First-principles data

Calculations on phenylphosphonic acid adsorbed on bare Cu(111) slab (0.88 nm² cell) with r²SCAN+rVV10 yield a shortest distance from the molecule's O to the surface's Cu of 2.08 Å and a net Bader charge of the adsorbed molecule of -0.06 e.